First-principles data

indium oxide fluoride (space group P21/c)
functional: WC
calculated energy gap: 1.0 eV